According to DFT (r2SCAN), the (F_O + H_i) complex in tetragonal HfSiO4 (I4_1/amd) (charge 0, C1 symmetry, local vibrational mode: the highest of 4, mainly a stretch of Si-H) has a KE(defect H)/KE(mode) of 0.97, a fraction of the mode's kinetic energy on a Si atom 1.45 Å from the defect's H atom of 0.03 and an angle between the c axis and the displacement of the defect H atom of 73 °. At the DFT (r2SCAN) level, the (Ge_Si + Si_N) complex in beta-Si3N4 (charge +3, Cs symmetry, local vibrational mode: the 3rd highest of 4, mostly of atoms other than the defect's Si, in a phonon gap) (remark: may lie within the host's longitudinal optical band) shows a fraction of the mode's kinetic energy on an N atom 1.74 Å from the defect's Si (larger fraction of 2 such atoms) of 0.37, a kinetic energy distribution (KED) fraction for the more weakly contributing of 2 N atoms located 1.74 Å from the defect Si of 0.29 and a kinetic energy fraction of the mode localized on a N atom near the defect of 0.05.